First-principles data

r²SCAN+rVV10 run on AlN(10-10) surface with one OH on every surface Al atom and one H on every surface N atom, etch step *Al + *OH + HF(g) + NH3(g) → *Al-F + H2O(g) + NH3(g) (HF turning OH into H2O, with NH3 as the proton's relay), supercell cross-section 0.93 nm² (remark: the surface is metastable, as it has a lower form) finished: zero-point energy correction to the co-adsorption energy of the two reactant molecules = 0.16 eV, ZPE contribution to the overall reaction energy (reactants and products both separated) = 0.01 eV
RPBE//rev-vdW-DF2 run on elementary step Zn(C2H5)2* → Zn(C2H5)* + C2H5* on Rh(111) at an F precoverage of 9.9 nm⁻², cell cross-section 1.01 nm^2 (remark: only an estimate, as no saddle converged; a reactant or product has no intact minimum) finished: apparent activation energy relative to the gas-phase reactant = -1.60 eV
RPBE//rev-vdW-DF2 run on Si3H8* → SiH3SiH2SiH2* + H* on CoSi(100) (Co/Si-terminated) with 0.6 nm⁻² of preadsorbed 1,4-diisopropyl-1,4-diazabutadiene, 1.56 nm² cell, iPr-dad: 1,4-diisopropyl-1,4-diazabutadiene (remark: not checked against measurements; an adsorbate has partly split; an adsorbed state may be short-lived; it may split as it lands) finished: ΔE_rxn (species adsorbed separately) = -0.29 eV
optB88-vdW on rev-vdW-DF2 geometries run on bare rutile SnO2(110), ordered monolayer of the phosphonic acid C7H9O3P (R-PO(OH)2 → RPO3H* + H*, R = benzyl, H* on a surface anion), 2.33 molecules per nm², 1 per cell (remark: this kind of calculation missed its lab check; sensitive to the slab's thickness; such changes were mostly too negative; protons moved, so the layer isn't quite the equation's product) finished: surface-dipole contribution to the work function change on coating (vacuum-level step, no band bending) = -1.04 eV
r2SCAN run on a-InGaO (In:Ga = 1:2), O atom (bonded to 2 In and 1 Ga; 3.13 Å from the defect) at an O vacancy (charge +2; the missing O was bonded to 1 In and 2 Ga; nearest metals Ga at 1.8 Å, In at 2.1 Å, Ga at 2.6 Å, Ga at 3.2 Å and In at 3.3 Å) (remark: not checked against measurements; a learned potential made the glass; includes a lasting rearrangement of the glass; without the cell's charged background, about 0.2 eV higher per unit of positive charge; with the core hole its sign may differ) finished: initial-state O 1s core-level binding energy shift relative to the O average in the defect-free film = 0.18 eV, initial-state ΔBE(O 1s) vs. the same atom without the defect = 0.12 eV
r2SCAN run on amorphous In-Ga-Zn oxide (In:Ga:Zn = 1:3:2), O atom (bonded to 2 Ga; 3.28 Å from the defect) at an O vacancy holding one H (charge +1; as H on metal; the missing O was bonded to 2 In and 1 Ga; nearest metals In at 1.9 Å, In at 2.1 Å, Ga at 2.8 Å, Zn at 3.3 Å and Ga at 3.4 Å) (remark: not checked against measurements; a learned potential made the glass; without the cell's charged background, about 0.2 eV higher per unit of positive charge; with the core hole its sign may differ) finished: initial-state O 1s core-level binding energy shift relative to the O average in the defect-free film = -0.46 eV, initial-state ΔBE(O 1s) vs. the same atom without the defect = -0.10 eV
ωB97M-V//ωB97X-D3(BJ) run on oxidative addition reaction RuH2(PF3)3 + CH3CH2I → RuH2(C2H5)I(PF3)3 in the gas phase (remark: this method missed its lab check on activation energies; backside and radical paths weren't searched) finished: enthalpic barrier at 298 K from infinitely separated reactants along the singlet reaction path = 70.1 kJ/mol
PBEsol ΔSCF on r²SCAN geometries run on rhombohedral lanthanum aluminum oxide, substitutional F impurity at the O site adjacent to an Al vacancy, charge -2, atom: Al with 5 O at 1.83 to 1.90 Å and 1 F at 1.87 Å, 1.9 Å from the defect (remark: such values missed their lab check, which had only other elements) finished: Al 2p core-electron binding energy shift (ΔCEBE) relative to the pristine lattice = 0.09 eV
r2SCAN run on a-GaZnO (Ga:Zn = 1:5), O atom (bonded to 1 Ga and 3 Zn; 2.92 Å from the defect) at interstitial H (charge +1; as a hydroxyl; nearest metals Ga at 2.4 Å, Zn at 2.4 Å, Zn at 2.5 Å, Ga at 2.6 Å and Zn at 2.7 Å) (remark: not checked against measurements; a learned potential made the glass; without the cell's charged background, about 0.2 eV higher per unit of positive charge; with the core hole its sign may differ) finished: initial-state O 1s core-level binding energy shift relative to the O average in the defect-free film = 0.41 eV, initial-state ΔBE(O 1s) vs. the same atom without the defect = 0.06 eV
optB88-vdW//rev-vdW-DF2 run on the reaction Al(C2H5)3* → Al(C2H5)2* + C2H5* on Al/Rh-terminated RhAl(110) precovered with 3.0 CH2CHCH2 per nm², 1.01 nm² cell (remark: the same calculation in rev-vdW-DF2 missed its lab check on clean surfaces' barriers; it may split as it lands; the barrier may be too high, as the path starts above the reactants' lowest state; no saddle was found on the path) finished: activation energy along the proposed path, from the adsorbed reactant = 0.52 eV
RPBE ΔSCF on r²SCAN+rVV10 geometries run on uncovered (0001) face of cobalt, O atom (bonded to C, and to 2 Co of the surface) of intact adsorbed EtCOOH, θ = 1.19 nm⁻² (remark: its lab check passed, but had no case like this) finished: BE(O 1s) relative to the Fermi edge with single-line experimental calibration = 532.57 eV
r2SCAN run on wurtzite AlN co-doped with In (8.33% of cation sites) and Gd (8.33% of cation sites), σ = 0, single SQS configuration, Al40In4Gd4N48 (remark: the same calculation in r2SCAN+rVV10 missed its lab check) finished: high-frequency dielectric constant perpendicular to the c axis = 4.72, electronic dielectric constant along [0001] = 4.87
ωB97X-D3(BJ) run on gas-phase ligand exchange TiH(N(CH3)2)2Cl + SiH4 → TiH2(N(CH3)2)2 + SiH3Cl finished: entropy of reaction at 298 K and 1 bar = 18.1 J/(mol K), ZPE contribution to the enthalpy of reaction = -3.4 kJ/mol
optB88-vdW//rev-vdW-DF2 run on cyclo[CH2CH2CH2CH2CH2](ads) → cyclo[CH2CH2CH2CH2CH](ads) + H(ads) over Si-terminated Mo5Si3 (110) (remark: the same calculation in rev-vdW-DF2 missed its lab check) finished: E_TS − E_IS, with the adsorbed reactant as initial state = 1.15 eV, apparent activation energy relative to the gas-phase reactant = 0.59 eV
r2SCAN run on a-InZnO (In:Zn = 5:1), In atom (with a share of the trapped electrons; neighbours O at 2.07, 2.15, 2.23 and 2.28 Å; nearest metal In at 2.83 Å; 3.31 Å from the defect) at interstitial H (charge -1; as a hydroxyl; nearest metals In at 2.6 Å, In at 3.0 Å, In at 3.0 Å, In at 3.3 Å and In at 3.3 Å) (remark: a learned potential made the glass; the structure isn't a minimum in HSE06; it may ionize in a larger cell; metals trap two of the electrons, and in HSE06 such forms are almost never as stable as charge +1; includes a lasting rearrangement of the glass) finished: Δn_s in the atomic sphere relative to the same atom without the defect = 0.09
TASK on r²SCAN+rVV10 geometries run on 2H-MoSe2 (P63/mmc) doped on the Se site to S/(S + Se) = 6.25% (2.0×10²¹ cm⁻³), layered bulk crystal, periodic neutral dopants, pristine r2SCAN+rVV10 cell, no SOC (remark: not checked against measurements) finished: energy shift of the top of the valence band on doping, with the cores of the host atoms lined up = 0.014 eV, unfolded weight at the valence band edge E_v = 99 %, S character at the top of the valence band = 2.4 %, ΔE_CBM (doped minus undoped, host cores aligned) = 0.027 eV, unfolded spectral weight of the conduction band minimum = 85 %, S contribution to the conduction band minimum = 1.0 %
r2SCAN run on a-GaZnO (Ga:Zn = 5:1), O atom (bonded to 3 Ga; 2.60 Å from the defect) at interstitial H (charge +1; as a hydroxyl; nearest metals Ga at 2.3 Å, Ga at 2.3 Å, Ga at 2.5 Å, Ga at 3.3 Å and Ga at 3.3 Å) (remark: not checked against measurements; a learned potential made the glass; without the cell's charged background, about 0.2 eV higher per unit of positive charge; with the core hole its sign may differ) finished: initial-state O 1s core-level binding energy shift relative to the O average in the defect-free film = 0.22 eV, initial-state ΔBE(O 1s) vs. the same atom without the defect = -0.05 eV
optB88-vdW//rev-vdW-DF2 run on HfF4(g) + 4/3 Si3H8(g) → HfSi2(s) + 2 SiF2(g) + 16/3 H2(g) (remark: this method missed its lab check, putting depositions too far uphill) finished: ΔE_rxn (electronic) = 2.25 eV, Gibbs reaction energy at 200 °C, all gases at 1 bar each = -0.60 eV, Gibbs reaction energy at 300 °C, all gases at 1 bar each = -1.14 eV, Gibbs reaction energy at 400 °C, all gases at 1 bar each = -1.67 eV
harmonic transition-state theory on RPBE//rev-vdW-DF2 run on SiClF3(ads) → SiF3(ads) + Cl(ads) on Ti5Si3(0001) with mixed Si/Ti termination (remark: the program warned about an electronic state) finished: base-10 logarithm of the forward reaction rate constant in s⁻¹ at 200 °C = 9.9, base-10 logarithm of the forward reaction rate constant in s⁻¹ at 300 °C = 10.5, base-10 logarithm of the forward reaction rate constant in s⁻¹ at 400 °C = 10.9, log10 of the reverse reaction rate per site in s⁻¹ at unit coverages and 300 °C = -4.7, log10 of the reaction probability per incident gas molecule at 300 °C = -0.3
HSEsol run on monoclinic HfO2 (P21/c), In on Hf's site next to Ta on Hf's site, in its lowest form at each charge (remark: not checked against measurements) finished: defect relaxation volume in charge state -1 at E_F = E_VBM = 3.6 Å³, V_rel (q = -1, E_F = CBM) = 1.8 Å³
LAK on r²SCAN geometries run on amorphous In-Ga-Zn oxide (In:Ga:Zn = 1:2:1), O atom (bonded to 1 In, 2 Ga and 1 Zn at 1.90 to 2.23 Å), defect-free, quenched sample 5 (remark: such values missed their lab check; a learned potential made the glass) finished: C_Q (e²qQ/h) of ¹⁷O = 2.37 MHz
r²SCAN+rVV10 run on volume diffusion of aluminum in copper (remark: the same calculation in r2SCAN missed its lab check) finished: sum of migration energy and any defect formation energy = 2.00 eV
r²SCAN with semicore states run on a-InGaO (In:Ga = 1:1), O atom (bonded to 3 In at 2.07 to 2.16 Å), quenched sample no. 8, free of defects (remark: such values missed their lab check; a learned potential made the glass; the sign means little, as η is near 1) finished: C_Q (e²qQ/h) of ¹⁷O = 2.92 MHz
r2SCAN run on amorphous InGaZnO4, In atom (bonded to 5 O; 3.89 Å from the defect) at an O vacancy with one H 2.2 Å away (charge -1; as H on metal; the missing O was bonded to 1 In, 1 Ga and 1 Zn; the metals nearest to the vacant site are In at 1.6 Å, Ga at 1.7 Å, Zn at 2.5 Å, Zn at 2.7 Å and Ga at 3.7 Å) (remark: not checked against measurements; a learned potential made the glass; metals trap two of the electrons, and in HSE06 such forms are almost never as stable as charge +1; without the cell's charged background, about 0.2 eV higher per unit of positive charge; with the core hole its sign may differ) finished: initial-state In 1s core-level binding energy shift relative to the In average in the defect-free film = 0.23 eV, initial-state ΔBE(In 1s) vs. the same atom without the defect = -0.16 eV
PBEsol run on Fe at the coincidence interface of Mo(110) with β-Si3N4(0001), one solute atom per 1.05 nm², matched at 15:2 surface cells, rotated by 19.5°, Si3N4 strained by 3.6% and 1.5% (remark: the same calculation in r2SCAN missed its lab check; an idealized interface, with no sites tried inside the Si3N4; the fracture surfaces are metastable; the parted face has a broken bond, near which the guest sits; includes a transfer of charge that parted faces wouldn't have) finished: change in Griffith work of interfacial separation per solute atom (Rice-Wang, negative if embrittling), solute on the Si3N4 fracture surface = -0.05 eV
LDA run on antipolar o-HfO2 (Pbca) with 6.25% Ag cation substitution compensated by 4.69% vacancies on the O sublattice, σ = 0, single SQS configuration, Hf30Ag2O61 (remark: not checked against measurements) finished: short lattice constant of the pseudocubic cell = 4.937 angstrom, median of the three pseudocubic lattice parameters = 5.045 angstrom, long-axis lattice parameter of the pseudocubic cell = 5.173 angstrom
LAK on r²SCAN geometries run on GaP:Si (F-43m, N_Si = 3.9×10²⁰ cm⁻³, 1.56% of Ga sites), neutral dopants in a periodic supercell, undoped r2SCAN lattice parameters, without SOC (remark: not checked against measurements) finished: calculated forbidden energy gap of the dopant-free host = 2.251 eV
r²SCAN ΔSCF on r²SCAN+rVV10 geometries run on hydroxylated monoclinic ZrO2(-111), with 4.5 bridging OH per nm², C atom (in C2H6NZr; bonded to 3 H and N; one of 2 alike) of the adsorbed product of the step O-H* + (O)2Zr(NMe2)2* → (O)3Zr(NMe2)* + HNMe2 (earlier: Zr(NMe2)4 binds at O-H and loses NMe2 as HNMe2, then the grafted group loses NMe2 as HNMe2 to another O-H), coverage 0.75 per nm² (remark: its lab check passed, but had no case like this; the product may have lower forms) finished: binding energy E_b of the carbon 1s level with respect to the vacuum level of the surface without adsorbates (calibrated to one measured line) = 290.03 eV
HSE06 run on hexagonal gallium(III) nitride, substitutional K impurity at the Ga site, charge -1, spin 1/2, about Cs symmetry, nucleus: N with 4 Ga at 1.93 to 1.96 Å, 2.81 Å from the atom with the most spin, mean of 2 alike finished: p-orbital spin population in the atom's PAW sphere = 0.030 electrons
HSE06 on r²SCAN geometries run on non-crystalline In–Ga–Zn oxide with [In]:[Ga]:[Zn] = 4:2:3, Zn atom (bonded to 4 O; to 5 O without the defect; 2.10 Å from the defect) at an O vacancy (charge 0; the missing O was bonded to 1 In, 1 Ga and 2 Zn; nearest metals Ga at 1.5 Å, Zn at 1.7 Å, Zn at 2.1 Å, In at 2.4 Å and Zn at 3.4 Å) (remark: such values missed their lab check; a learned potential made the glass) finished: ⁶⁷Zn quadrupole coupling constant (C_Q) = -21.6 MHz
RPBE run on interstitial Cu at the (11-21) twin boundary in TaN with the WC structure, 0.66 nm² per solute atom (remark: not checked against measurements) finished: Rice-Wang strengthening energy per solute atom (positive = strengthening, negative = embrittling), solute in its most stable site on either fracture surface = -3.78 eV
rev-vdW-DF2 run on MoF6 adsorbed on the F-precovered (7.3 nm⁻²), Si-terminated (112) surface of tetragonal MoSi2, cell cross-section 1.24 nm^2 (remark: this method missed its lab check on clean surfaces; the surface itself rearranges; the layer rearranges into a higher form than its reference, and a lower one may exist; a ligand has nearly left the adsorbed molecule; may include a further rebuilding of the surface) finished: adsorption energy penalty vs. the clean surface (positive = weaker binding) = 1.55 eV